{"formula": "NaTcBr5", "sg": "C2/c", "xc": "r2SCAN+rVV10", "formation energy [eV/atom]": -0.9}
{"formula": "Hf2MnFe3", "sg": "R-3m, rhombohedral", "xc": "r2SCAN meta-GGA", "formation energy [eV/atom]": -0.2}
{"formula": "Na6Fe2(CO3)4(SO4)", "sg": "Fddd, orthorhombic", "xc": "r2SCAN+U", "formation energy [eV/atom]": -1.9}
{"formula": "HfZrGe4", "sg": "Amm2, orthorhombic", "xc": "r2SCAN meta-GGA", "formation energy [eV/atom]": -0.6}